First-principles data

PBEsol+DMFT predicts that Heusler MnCo2Ge has a largest lasting moment of a d shell in the paramagnet of 3.400 μB and a largest instantaneous moment of a d shell of 3.580 μB.
PBEsol+DMFT gives NbCo7 (Fm-3m, no. 225) a largest lasting moment of a d shell in the paramagnet of 0.772 μB and a largest instantaneous moment of a d shell of 1.736 μB.
PBEsol+DMFT gives the (1 1 0) Fe4Al3Si surface (P4/mmm, no. 123) (4.0 Å slab) a largest lasting moment of a d shell in the paramagnet of 1.562 μB, a largest instantaneous moment of a d shell of 2.177 μB and a mass enhancement of the quasiparticles of 3.215.
PBEsol+DMFT predicts that the (0 0 1) wolframite-type FeMoO4 surface (4.9 Å slab) has a largest lasting moment of a d shell in the paramagnet of 3.797 μB and a largest instantaneous moment of a d shell of 3.830 μB.
PBEsol+DMFT predicts that MnPtNi2N (P4/mmm) has a largest lasting moment of a d shell in the paramagnet of 3.512 μB and a largest instantaneous moment of a d shell of 3.689 μB.
PBEsol+DMFT predicts that a substitutional Cu impurity at the Fe site (Cu_Fe) in Ba3CaFe2O9 (P-3m1, no. 164) (1-in-6 replacement) has a largest lasting moment of a d shell in the paramagnet of 2.903 μB and a largest instantaneous moment of a d shell of 3.167 μB.
PBEsol+DMFT predicts that a substitutional Ni impurity at the Co site (Ni_Co) (site 5 of 6) in Co3Ag2 (P3m1, no. 156) (16.7% Ni substitution) has a largest lasting moment of a d shell in the paramagnet of 1.610 μB and a largest instantaneous moment of a d shell of 1.861 μB.
PBEsol+DMFT gives the (0 1 0) Ca2MnBiO6 surface (C2/m, no. 12) (11.1 Å slab) (remark: not the ground state) a largest lasting moment of a d shell in the paramagnet of 2.982 μB and a largest instantaneous moment of a d shell of 3.175 μB.
PBEsol+DMFT gives B2 CoAl (Pm-3m) a largest lasting moment of a d shell in the paramagnet of 0.135 μB and a largest instantaneous moment of a d shell of 1.313 μB.
PBEsol+DMFT gives B2 RuAl a largest lasting moment of a d shell in the paramagnet of 0.127 μB and a largest instantaneous moment of a d shell of 1.410 μB.
PBEsol+DMFT predicts that Cd substituting for Si in C40 CrSi2 (P6222) (16.7% Cd) has a largest lasting moment of a d shell in the paramagnet of 0.633 μB and a largest instantaneous moment of a d shell of 2.046 μB.
PBEsol+DMFT gives neutral interstitial Li (Li_i) in AgCuAsO4 (I-4, no. 82) (supercell size: 28 atoms) a largest lasting moment of a d shell in the paramagnet of 0.004 μB and a largest instantaneous moment of a d shell of 0.220 μB.
PBEsol+DMFT predicts that the (0 0 1) CoNi5 surface (P2/m, no. 10) (12.0 Å slab) has a largest lasting moment of a d shell in the paramagnet of 1.213 μB, a largest instantaneous moment of a d shell of 1.731 μB and a mass enhancement of the quasiparticles of 2.700.
PBEsol+DMFT gives the (110) surface of NbPt2 (I4/mmm) (7.2 Å film) a largest lasting moment of a d shell in the paramagnet of 0.163 μB, a largest instantaneous moment of a d shell of 1.732 μB and a mass enhancement of the quasiparticles of 1.094.
PBEsol+DMFT gives a film, in (100) orientation, of MnPd2Ga (film thickness ca. 8 Å, Miller indices {110} in the underlying tetragonal lattice, Al substitution at the outermost Ga positions) a largest lasting moment of a d shell in the paramagnet of 4.097 μB and a largest instantaneous moment of a d shell of 4.156 μB.
PBEsol+DMFT gives Fe2Co5Pt (R3m, no. 160) a largest lasting moment of a d shell in the paramagnet of 1.735 μB and a largest instantaneous moment of a d shell of 2.372 μB.